Computed values

When a surface Mo atom (bonded to 10 Mo, and to 2 Cl and P of the adsorbate; 0.3 Å above the adsorbate-free surface's top heavy atom) beside reacted PCl3 (split into P (on Mo) and 3 × Cl (on Mo)) on pristine molybdenum (110) substrate (adsorbed at an areal density of 0.89/nm²) is calculated with r²SCAN on r²SCAN+rVV10 geometries (remark: other products may be lower), the ground-state QTAIM charge of Mo is 0.46 e and the net Bader charge of the core-ionized molybdenum atom, core-hole charge included is 0.03 e.